ScLuAl2O6 (space group #164) was studied in HSE03, where its calculated E_g equals 5.40 eV. ordered InP0.8As0.2 (space group #160) was studied in DFT (LDA), where its harmonic mean of the directional hole effective masses equals 0.095 m_0. ordered W0.125Mo0.875N (space group #156) ((0001)-plane biaxial strain: +0.5%) was studied in DFT (PBEsol), where its density of electronic states g(E) within roughly 0.4 eV on either side of the Fermi level equals 0.393 states/eV per atom, its strain energy E_s equals 0.877 meV per atom and its average of the two in-plane principal stresses (tension taken as positive) equals 3.195 GPa. Within hybrid DFT (HSE06), Ti2VS2Se4 (space group #156) is found to have a calculated E_g of 0.00 eV. Within rev-vdW-DF2, ordered W0.5Mo0.5SeTe (space group #187) (remark: doubtful) is found to have a conduction-band effective mass of 0.48 m_0. PdAl2Ge2 (space group #164) was studied in DFT (PBE), where its density of electronic states g(E) within roughly 0.2 eV on either side of the Fermi level equals 0.325 states/eV per atom. Within PET-OMat-S+D3(BJ) (machine-learned potential), Al2NP (space group R3m) is found to have a bulk modulus of 117 GPa. Within DFT (r2SCAN), Ti3PtSi4 (space group #6) (ε_[001] = -3%, uniaxial) is found to have a lattice parameter a of 4.965 Å, a b of 3.754 Å, a cell parameter along the c axis of 6.264 Å, a ρ_calc of 6.418 g cm⁻³, an avg. NN distance r_NN of 2.476 Å and a minimum first-shell distance around Ti of 2.504 Å.